DFT results

PBE0-D3(BJ) on r²SCAN+rVV10 geometries predicts that the reaction W-O + H2 → W-H + H-O of one molecule with one W-O bond in amorphous WO3 (at one 1.83 Å bond picked as typical, with the attacked W bonded to 6 O, and the leaving O to 2 W at an angle of 112° to the bond) (remark: not checked against measurements; a learned potential made the glass; its cells are open ones, with large voids; the search is unsure in glasses with a metal) has an initial-state energy (molecule next to the bond) referenced to the free gas and the bare glass of -0.12 eV.